| Formula | Symmetry | Method | Result |
|---|---|---|---|
| NaTb(SO₄)₂·H₂O | P3₁21 | HSE06 | optical permittivity ε_opt 2.49; optical index n 1.58; optical anisotropy Δn 0.050; R (below Eg) 0.050; electronic polarizability volume 13.6 Å³ per formula unit |
| UO₂Br | Cmcm | HSE06 | optical permittivity ε_opt 4.62; optical index n 2.15; optical anisotropy Δn 0.148; R (below Eg) 0.133; electronic polarizability volume 10.8 Å³ per formula unit |
| KSmGeSe4 | P21 | r²SCAN and r²SCAN+rVV10 | optical permittivity ε_opt 5.42; ε0 − ε∞ 4.68; optical index n 2.33; optical anisotropy Δn 0.359; R (below Eg) 0.159; electronic polarizability volume 28.4 Å³ per formula unit |
| Ba₂Mg₃H₁₀ | C2/m | r2SCAN | optical permittivity ε_opt 4.07; ε0 − ε∞ 9.39; optical index n 2.02; optical anisotropy Δn 0.023; R (below Eg) 0.114; electronic polarizability volume 23.0 Å³ per formula unit |
| MgIn2Te4 | I-4 | HSE06 | optical permittivity ε_opt 7.29; optical index n 2.70; optical anisotropy Δn 0.033; R (below Eg) 0.211; electronic polarizability volume 39.8 Å³ per formula unit |
| Zn₂SeS | P4̄m2 | HSE06 | optical permittivity ε_opt 5.58; optical index n 2.36; optical anisotropy Δn 0.001; R (below Eg) 0.164; electronic polarizability volume 12.2 Å³ per formula unit |
| WMoS₄ | P6̄m2 | HSE06 | optical permittivity ε_opt 10.8; optical index n 3.28; optical anisotropy Δn 1.379; R (below Eg) 0.284; electronic polarizability volume 19.8 Å³ per formula unit |
| Na₃Sc₂(BO₃)₃ | R3̄c | HSE06 | optical permittivity ε_opt 2.65; optical index n 1.63; optical anisotropy Δn 0.037; R (below Eg) 0.057; electronic polarizability volume 18.0 Å³ per formula unit |